Calculated properties

Crystal, Symmetry, Case, Functional, Remark, Result
TaCoNiSi₃, "R3m, no. 160", "(112̄0) surface, 5.8 Å film", DFT (r2SCAN), -, γ_surf 2.12 J/m^2
MgPbBr₄, "P2/m, no. 10", "two-dimensional (2D) nanosheet, 1 layer", MACE-MPA-0+D3(BJ) (machine-learned potential), -, enthalpy of formation -1.41 eV atom⁻¹
Zr₂TiSn₂Se₁₀, "P3m1, no. 156", "Sn_Zr (q = 0) (site 1 of 2), 45-atom cell", HSE06+D3(BJ), -, theoretical maximum gap around the Fermi energy 0.421 eV; theoretical occupied-unoccupied gap 0.421 eV
Ti2CoAl3, P63/mmc, -, hybrid DFT (HSE06), doubtful, enthalpy of formation -0.46 eV atom⁻¹
Rb₂Co₂NiS₄, "Fmmm, no. 69", "(110) surface, 9.8 Å film", hybrid DFT (HSE06), -, E_vac − E_VBM 4.22 eV
benitoite-type BaSi₄O₉, -, "Ti_Si (4-fold site), 1 in 8", DFT-PBEsol, -, substitution energy -0.18 eV
Y₂CoInGa, "Cm, no. 8", -, PET-OMat-S (machine-learned potential), -, compression modulus 67 GPa
Ba₄HfZrO₈, "Cmmm, no. 65", -, DFT-PBEsol, -, enthalpy of formation -3.18 eV atom⁻¹